Crystal; Case; Method; Remark; Nuclear quadrupole interaction constant C_Q(¹¹⁵In) [MHz]
amorphous InGaZnO4; In atom (bonded to 6 O at 2.07 to 2.22 Å), defect-free, quenched sample 6; HSE06 on r2SCAN geometries; "such values missed their lab check, which had only other elements; a learned potential made the glass"; 177
amorphous In-Zn oxide (In:Zn = 2:1); In atom (bonded to 4 O at 2.06 to 2.16 Å), defect-free, quenched sample 1; LAK on r2SCAN geometries; "such values missed their lab check, which had only other elements; a learned potential made the glass"; -341